Simulation summary

[DFT-r2SCAN] AlAg₇F₁₂ (P1̄): principal component of the electric field gradient at the aluminum site = -0.37 ×10²¹ V/m², asymmetry parameter of the electric field gradient at Al = 0.25, size of the Al NMR quadrupolar coupling CQ = 1.31 MHz, highest nuclear quadrupole resonance frequency of aluminum = 0.388 MHz
[r2SCAN+rVV10] CsKSnSe2S (C2/m): dNN(Sn–Se) = 2.46 angstrom, dNN(Sn–S) = 2.49 angstrom, dNN(K–Se) = 3.22 angstrom, dNN(Cs–Se) = 3.57 angstrom
[DFT-r2SCAN] Ga₃Co₂La₃ (C2/m): D(EF) = 0.50 per eV per atom
[DFT-r2SCAN] Cu₆AsSe₂ (C2/c): principal component of the electric field gradient at the arsenic site = 8.89 ×10²¹ V/m², asymmetry parameter of the electric field gradient at As = 0.50, size of the As NMR quadrupolar coupling CQ = 66.9 MHz, highest nuclear quadrupole resonance frequency of arsenic = 34.8 MHz, principal component of the electric field gradient at the selenium site = 11.2 ×10²¹ V/m², asymmetry parameter of the electric field gradient at Se = 0.77
[DFT-r2SCAN] HfTiPd4Al2 (P-6m2): dNN(Pd–Al) = 2.53 angstrom, dNN(Ti–Pd) = 2.79 angstrom, dNN(Hf–Pd) = 2.82 angstrom
[DFT-r2SCAN] MoW₅ (Cmmm): single-crystal elastic constant C44 = 144 GPa, single-crystal elastic constant C55 = 144 GPa, single-crystal elastic constant C66 = 175 GPa
[DFT-r2SCAN] MgScO₄B (Pnma): mean Bader basin volume V_Bader of Mg = 4.8 Å^3, mean Bader basin volume V_Bader of Sc = 8.3 Å^3, mean Bader basin volume V_Bader of B = 1.6 Å^3, mean Bader basin volume V_Bader of O = 14.2 Å^3
[DFT-r2SCAN] Co₁₃Y₃B₂ (P6/mmm): 4d-projected electron count per Y site in the occupied bands = 2.3, mean energy of the filled yttrium 4d states measured from the Fermi level = -2.83 eV, 3d-projected electron count per Co site in the occupied bands = 7.8, mean energy of the filled cobalt 3d states measured from the Fermi level = -2.66 eV, 2p-projected electron count per B site in the occupied bands = 2.7, mean energy of the filled boron 2p states measured from the Fermi level = -4.16 eV